According to harmonic transition-state theory on rev-vdW-DF2, Ni(cyclo[CCHCHCHCH])(CH2CHCH2)* → Ni(CH2CHCH2)* + cyclo[CCHCHCHCH]* on Al-terminated NiAl(100) (remark: this method missed its lab check on barriers; the saddle has no imaginary mode on a rigid slab; close to its periodic image, so may depend on the cell's size) has a log10 of the backward rate constant in s⁻¹ (300 °C, per site at unit coverages) of 3.8.
At the harmonic transition-state theory on rev-vdW-DF2 level, CO2* decomposition into CO* and O* on molybdenum (321) precovered with 9.0 CO nm⁻² (1.11 nm² cell) (remark: this method missed its lab check on clean surfaces' barriers; the surface itself rearranges; the layer rearranges into a lower form than its reference; the layer rearranges into a higher form than its reference, and a lower one may exist; the layer has a lower arrangement that the search missed; the barrier may be far too high, as the path may not begin at the reactant's lowest pose; the search may have missed a lower arrangement of the layer) shows a log10 of the backward rate constant in s⁻¹ (300 °C, per site at unit coverages) of 0.4.
At the harmonic transition-state theory on optB88-vdW//rev-vdW-DF2 level, Mo(NH3)(PF3)* → Mo(NH2)(PF3)* + H* on the Mo/N-terminated β-Mo2N(001) surface (remark: the same calculation in rev-vdW-DF2 missed its lab check on barriers) shows a log10 of the backward rate constant in s⁻¹ (300 °C, per site at unit coverages) of -3.2.
At the harmonic transition-state theory on r2SCAN+rVV10//rev-vdW-DF2 level, the reaction AlH3F* + RuF4* → RuHF4* + AlH2F* on the Al/Ru-terminated RuAl(110) surface (remark: the same calculation in rev-vdW-DF2 missed its lab check on barriers; the path may rise further; only an estimate, as no saddle converged; the slab's lower magnetic state isn't used; further bonds break past the saddle) shows a log10 of the backward rate constant in s⁻¹ (300 °C, per site at unit coverages) of 9.0.